First-principles data

alpha-gallium nitride, Nᵢ–Mn_Ga center, charge -1, spin 2, about Cs symmetry, nucleus: Ga with 4 N at 1.85 to 1.94 Å, 3.36 Å from the atom with the most spin, mean of 2 alike by PBEsol on HSE06 geometries => nuclear quadrupole coupling constant (NQCC) of gallium-69 -14.7 MHz, atomic spin population (Voronoi partitioning) 0.007 electrons
beta-Ga2O3 (C2/m), Te on O's site, charge +1, spin 1/2, on the O site with 3 Ga at a mean 1.91 Å, about Cs symmetry, nucleus: Ga with 4 O at 1.82 to 1.89 Å, 3.12 Å from the atom with the most spin, mean of 2 alike by DD-PBE0 on HSE06 geometries (remark: this charge is never the stable one) => nuclear quadrupole coupling constant (NQCC) of gallium-69 18.4 MHz, atomic spin population (Voronoi partitioning) 0.009 electrons